DFT results

Formula, Method, Computed band gap Eg [eV], experiment
zincblende GaAs, HSE06, 1.02, "band gap = 1.43 eV (sphalerite, at Γ)"